DFT results

When B_{i} diffusion in AuAl2 (purple gold) [Fm-3m] (at rest B takes a site of Au and pushes that atom out, at the highest saddle for diffusion in three dimensions, B next to 6 Al and 2 Au) is calculated with r2SCAN, the energy ħω of the lower of the two B modes transverse to the diffusion path (frozen lattice) is 36 meV and the energy ħω of the higher of the two B modes transverse to the diffusion path (frozen lattice) is 47 meV.
We ran r2SCAN on B at an interstitial site in Ni2Si (dinickel silicide) [Pnma] (another low site, B next to 6 Ni and 3 Si, 1.30 Å from the nearest ideal Si site) and found that its B vibrational energy ħω (lowest of three modes, frozen host lattice) is 46 meV, its second-lowest of the three local vibrational mode energies of B (host atoms fixed) is 71 meV and its energy of the highest of the three local vibrational modes of B in a frozen host lattice is 90 meV.